First-principles data

SiH3N(CH3)2* → SiH2N(CH3)2* + H* on Cl-precovered, Si-terminated NiSi2(111) (8.7 Cl/nm²) (slab cell with a surface area of 1.15 nm²) was studied in optB88-vdW//rev-vdW-DF2 (remark: the same calculation in rev-vdW-DF2 missed its lab check on clean surfaces' barriers; the surface itself rearranges; the layer rearranges into a higher form than its reference, and a lower one may exist), where its E_TS − E_IS, with the adsorbed reactant as initial state equals 1.46 eV and its TS energy vs. gas-phase reactant equals 0.92 eV.